zinc-blende ZnS, diffusion of the Cd_{Zn}-V_{Zn} complex, path: the lowest for long-range travel, charge -2
functional: DFT-PBEsol
remark: a rival form or path lies close; not checked against measurements
migration volume ΔV_m = ∂E_m/∂P: -2.9 Å3
strain derivative of the migration barrier for biaxial strain in the (001) plane (tensile positive), minimum over orientations: -28 meV/%
highest slope of migration energy vs. tensile biaxial strain in the (001) plane among hop orientations: 90 meV/%
minimum strain derivative of the migration barrier over orientations, uniaxial stress along [110] (tensile strain positive): -16 meV/%
highest change in migration barrier per unit tensile strain over all orientations, uniaxial stress along [110]: 66 meV/%

single hydrogen atom at an oxygen vacancy site in amorphous In-Sn-Zn oxide, cation ratio In:Sn:Zn = 3:1:2, sample size 12 (sites that can act as electron traps), Fermi level at E_C
functional: HISS
remark: a learned potential made the glass; not checked against measurements
percentage of sites whose stable charge state is +1: 100 %

diamond (carbon), substitutional Zn, charge q = 0, 2S = 2, n_def = 1×10²⁰ cm⁻³
functional: PBEsol (partly with r²SCAN force constants) + T-matrix and Boltzmann transport
remark: the same calculation in r2SCAN missed its lab check; leaves out scattering by the defect's spin or reorientation; rough, as its spin state depends on the k-points
thermal conductivity (lattice part, 200 K): 240 W m-1 K-1
thermal conductivity (lattice part, 400 K): 321 W m-1 K-1
thermal conductivity (lattice part, 600 K): 324 W m-1 K-1

Er-doped antipolar orthorhombic Pbca ZrO2 with 6.25% Er on the cation sites and 1.56% charge-compensating O vacancies on the O sites, ε_xx = ε_yy = 0% referred to the polar phase's (001) plane, this phase's own lowest-energy orientation, one SQS realization, Zr30Er2O63
functional: r²SCAN+rVV10
remark: not checked against measurements
minimum pseudocubic lattice parameter: 5.056 Å
intermediate axis length of the pseudocubic unit cell: 5.075 Å
largest pseudocubic lattice parameter: 5.279 Å

amorphous mixed oxide of indium, gallium and zinc in the atomic proportions 2:3:1, Ga atom (bonded to 4 O; to 5 O without the defect; 2.37 Å from the defect) at an O vacancy (charge +2; the missing O was bonded to 2 In and 2 Ga; nearest metals Ga at 2.1 Å, In at 2.3 Å, Ga at 2.4 Å, In at 2.7 Å and Ga at 3.3 Å)
functional: DFT-r2SCAN
remark: such values missed their lab check; a learned potential made the glass
⁷¹Ga quadrupolar coupling constant C_Q: -20.0 MHz
η_Q: 0.04

gaseous Ta(O)H, name: hydridooxotantalum
functional: ωB97M-V//ωB97X-D3(BJ)
remark: not checked against measurements; a ground state's spin is unsure; lacks much of the ion's spin-orbit lowering
adiabatic electron affinity EA_ad: 1.37 eV

Ti(C6H6)2 on the Si/Ti-terminated C54 TiSi2(131) surface (a < b < c setting)
functional: RPBE//rev-vdW-DF2
remark: the same calculation in rev-vdW-DF2 missed its lab check
adsorption energy E_ads (negative = bound): -0.20 eV
energy of formation from Ti(s), CH4(g) and H2(g): 14.24 eV

gaseous In(C9H15O2)3 (C9H15O2 has SMILES CCCCC(C(C)=O)=C(C)[O-]), from the crystal with space group P-1, 2 formula units per primitive cell, hypothetical packing copied from the Co analogue
functional: rev-vdW-DF2
electric dipole moment: 2.33 D
mean In–O bond distance: 2.153 Å